Sn$_{3}$TiSSe$_{7}$ in P3m1
functional: mBEEF
hole mass (harmonic mean over directions): 0.214 m_e

CuInSn in F-43m
functional: DFT-PBEsol
volume: 21 Å³ per atom